DFT results

GGA-PBEsol run on RbKNaF3 in Imm2 (remark: doubtful: the cell and its end members may not have kept one structure) finished: energy of mixing from RbNa2F3 and RbK2F3 in the Immm structure = 20.92 meV/atom